Simulation summary

Within r2SCAN molecular dynamics, one impact of a neutral 25 eV Ar atom on H-terminated Si(111) (one H per surface Si atom) (incidence normal to the surface, impact site 0.1 Å from the uppermost Si atom, passing 0.10 Å from H sitting 1.5 Å above the top and 0.10 Å from Si sitting at the top, target at 0 K, depths relative to the host's topmost atom, positive down) (remark: one trajectory, not a mean) is found to have a kinetic energy (KE) of the substrate atoms at a simulation time of 1.2 fs of 0.00 eV, a kinetic energy (KE) of the substrate atoms at a simulation time of 7.1 fs of 0.00 eV, a kinetic energy (KE) of the substrate atoms at a simulation time of 13 fs of 0.04 eV, a kinetic energy (KE) of the substrate atoms at a simulation time of 19 fs of 0.45 eV, a kinetic energy (KE) of the substrate atoms at a simulation time of 22.3 fs of 2.29 eV and a kinetic energy (KE) of the substrate atoms at a simulation time of 26.4 fs of 9.26 eV. Within r2SCAN molecular dynamics, one impact of a neutral 25 eV Ar atom on restructured form of amorphous SiO2 with F (perpendicular incidence, target point 0.1 Å from the highest Si, line 0.89 Å from F lying 0.8 Å above the top and 0.10 Å from Si lying 0.4 Å below the top, substrate at 0 K, depth zero at the host's highest atom and negative above it) (remark: one trajectory, not a mean; a learned potential made the glass) is found to have a kinetic energy (KE) of the substrate atoms at a simulation time of 1.2 fs of 0.00 eV, a kinetic energy (KE) of the substrate atoms at a simulation time of 7.1 fs of 0.00 eV, a kinetic energy (KE) of the substrate atoms at a simulation time of 13.1 fs of 0.05 eV, a kinetic energy (KE) of the substrate atoms at a simulation time of 19.5 fs of 2.36 eV, a kinetic energy (KE) of the substrate atoms at a simulation time of 21 fs of 4.04 eV and a kinetic energy (KE) of the substrate atoms at a simulation time of 28.3 fs of 11.34 eV. One impact of a neutral 5 eV H atom on HfO2(-111) (monoclinic, clean surface) (normal incidence, impact parameters 0.80 Å to O (1.2 Å deep) and 1.59 Å to Hf (1.2 Å deep), slab at 0 K, depth measured from the topmost host atom, positive inward) was studied in r2SCAN molecular dynamics (remark: the total energy wasn't well conserved; one trajectory, not a mean), where its kinetic energy (KE) of the substrate atoms at a simulation time of 235.2 fs equals 1.62 eV. Within r2SCAN molecular dynamics, one impact of a neutral 25 eV Ar atom on two-dimensional WS2 monolayer (polar angle 0°, impact parameter 0.49 Å relative to the outermost S and 1.42 Å relative to W 1.6 Å below the top, 0 K, depth referenced to the highest host atom (negative above)) (remark: one trajectory, not a mean) is found to have a kinetic energy (KE) of the substrate atoms at a simulation time of 51.5 fs of 9.47 eV, a kinetic energy (KE) of the substrate atoms at a simulation time of 70.4 fs of 11.73 eV, a kinetic energy (KE) of the substrate atoms at a simulation time of 85.4 fs of 8.02 eV, a kinetic energy (KE) of the substrate atoms at a simulation time of 99 fs of 4.58 eV, a kinetic energy (KE) of the substrate atoms at a simulation time of 112.3 fs of 4.02 eV and a kinetic energy (KE) of the substrate atoms at a simulation time of 152.8 fs of 8.21 eV. Within r2SCAN molecular dynamics, one impact of a neutral 15 eV Ar atom on bare a-InGaZnO4 (normal impact, aimed 0.1 Å from the top In atom, perpendicular distances of the path 1.69 Å to O level with the top and 0.10 Å to In 1.2 Å below the top, slab temperature 0 K, depth zero at the host's highest atom, positive into the slab, negative above) (remark: one trajectory, not a mean; a learned potential made the glass) is found to have a kinetic energy (KE) of the substrate atoms at a simulation time of 54.1 fs of 6.25 eV, a kinetic energy (KE) of the substrate atoms at a simulation time of 66.8 fs of 6.18 eV, a kinetic energy (KE) of the substrate atoms at a simulation time of 79.3 fs of 6.15 eV, a kinetic energy (KE) of the substrate atoms at a simulation time of 122.3 fs of 4.28 eV and a kinetic energy (KE) of the substrate atoms at a simulation time of 206.3 fs of 4.11 eV. Within r2SCAN molecular dynamics, one impact of a neutral 50 eV Ar atom on hydroxylated α-Al2O3(0001), with 15.3 bridging OH per nm² (incident along the normal, on a line that passes 1.44 Å from H 0.8 Å above the top and 0.95 Å from O at the top, slab at 0 K, depths below the host's highest atom, negative above it) (remark: the total energy wasn't well conserved; one trajectory, not a mean) is found to have a kinetic energy (KE) of the substrate atoms at a simulation time of 25.1 fs of 12.05 eV, a kinetic energy (KE) of the substrate atoms at a simulation time of 32 fs of 13.95 eV, a kinetic energy (KE) of the substrate atoms at a simulation time of 114.1 fs of 13.92 eV, a kinetic energy (KE) of the substrate atoms at a simulation time of 177.3 fs of 12.97 eV, a kinetic energy (KE) of the substrate atoms at a simulation time of 211.5 fs of 12.43 eV and a kinetic energy (KE) of the substrate atoms at a simulation time of 260.9 fs of 11.93 eV. Within r2SCAN molecular dynamics, one impact of a neutral 15 eV Ar atom on F-covered W(110) (14.2 F nm⁻², added to the bare surface) (incident along the normal, aimed at a point 0.1 Å from the middle of the widest gap between the top atoms, on a line that passes 1.92 Å from F 1.6 Å above the top and 1.74 Å from F 1.2 Å above the top, slab at 0 K, depths below the host's highest atom, negative above it) (remark: one trajectory, not a mean) is found to have a kinetic energy (KE) of the substrate atoms at a simulation time of 55.1 fs of 4.92 eV, a kinetic energy (KE) of the substrate atoms at a simulation time of 69.2 fs of 4.89 eV, a kinetic energy (KE) of the substrate atoms at a simulation time of 82.9 fs of 3.91 eV, a kinetic energy (KE) of the substrate atoms at a simulation time of 96.1 fs of 3.87 eV, a kinetic energy (KE) of the substrate atoms at a simulation time of 109.1 fs of 4.03 eV and a kinetic energy (KE) of the substrate atoms at a simulation time of 150.1 fs of 3.91 eV. Within r2SCAN molecular dynamics, one impact of a neutral 25 eV Ne atom on bare Cu(111) (incident along the normal, on a line that passes 0.71 Å from Cu at the top and 1.90 Å from Cu at the top, slab at 0 K, depths below the host's highest atom, negative above it) (remark: the pseudopotentials make the closest collision's repulsion too low; one trajectory, not a mean) is found to have a kinetic energy (KE) of the substrate atoms at a simulation time of 114.7 fs of 4.27 eV and a kinetic energy (KE) of the substrate atoms at a simulation time of 533.2 fs of 3.42 eV. Within r2SCAN molecular dynamics, one impact of a neutral 5 eV Cl atom on bare Ru(0001) (incident along the normal, on a line that passes 0.77 Å from Ru at the top and 1.30 Å from Ru 2.0 Å below the top, slab at 0 K, depths below the host's highest atom, negative above it) (remark: the total energy wasn't well conserved; one trajectory, not a mean) is found to have a kinetic energy (KE) of the substrate atoms at a simulation time of 61 fs of 1.45 eV, a kinetic energy (KE) of the substrate atoms at a simulation time of 73.5 fs of 1.52 eV, a kinetic energy (KE) of the substrate atoms at a simulation time of 131.1 fs of 2.11 eV, a kinetic energy (KE) of the substrate atoms at a simulation time of 190.3 fs of 1.92 eV, a kinetic energy (KE) of the substrate atoms at a simulation time of 238.2 fs of 3.40 eV and a kinetic energy (KE) of the substrate atoms at a simulation time of 369 fs of 2.35 eV. Within r2SCAN molecular dynamics, one impact of a neutral 25 eV H atom on freestanding monolayer h-BN (impinging along the normal, aimed 0.1 Å from the highest B, with the line 0.10 Å from an B atom and 1.38 Å from an N atom at the top, surface at 0 K, depths below the host's highest atom (above it negative)) (remark: one trajectory, not a mean) is found to have a kinetic energy (KE) of the substrate atoms at a simulation time of 0.1 fs of 0.00 eV, a kinetic energy (KE) of the substrate atoms at a simulation time of 1 fs of 0.00 eV, a kinetic energy (KE) of the substrate atoms at a simulation time of 2 fs of 0.00 eV, a kinetic energy (KE) of the substrate atoms at a simulation time of 2.9 fs of 0.01 eV, a kinetic energy (KE) of the substrate atoms at a simulation time of 3.8 fs of 1.81 eV and a kinetic energy (KE) of the substrate atoms at a simulation time of 4.6 fs of 5.63 eV. Within r2SCAN molecular dynamics, one impact of a neutral 25 eV Cl atom on two-dimensional MoS2 monolayer (projectile launched perpendicular to the surface, aimed to miss one top-layer sulfur atom by 1.44 Å and another by 1.89 Å, 0 K target, depths taken from the highest host atom, negative above it) (remark: the total energy wasn't well conserved; one trajectory, not a mean) is found to have a kinetic energy (KE) of the substrate atoms at a simulation time of 29.9 fs of 3.99 eV, a kinetic energy (KE) of the substrate atoms at a simulation time of 39.3 fs of 6.10 eV, a kinetic energy (KE) of the substrate atoms at a simulation time of 182.4 fs of 7.15 eV, a kinetic energy (KE) of the substrate atoms at a simulation time of 322 fs of 10.64 eV, a kinetic energy (KE) of the substrate atoms at a simulation time of 489.9 fs of 11.69 eV and a kinetic energy (KE) of the substrate atoms at a simulation time of 700.2 fs of 8.59 eV. Within r2SCAN molecular dynamics, one impact of a neutral 25 eV H atom on clean TiN(100) surface (polar angle 0°, impact parameter 1.08 Å relative to the outermost N and 1.12 Å relative to Ti 0.2 Å below the top, 0 K, depth referenced to the highest host atom (negative above)) (remark: the total energy wasn't well conserved; one trajectory, not a mean; leaves out the loss to the electrons, which may be larger) is found to have a kinetic energy (KE) of the substrate atoms at a simulation time of 0.1 fs of 0.00 eV, a kinetic energy (KE) of the substrate atoms at a simulation time of 1 fs of 0.00 eV, a kinetic energy (KE) of the substrate atoms at a simulation time of 1.9 fs of 0.01 eV, a kinetic energy (KE) of the substrate atoms at a simulation time of 2.8 fs of 0.01 eV, a kinetic energy (KE) of the substrate atoms at a simulation time of 3.8 fs of 0.03 eV and a kinetic energy (KE) of the substrate atoms at a simulation time of 4.8 fs of 0.08 eV.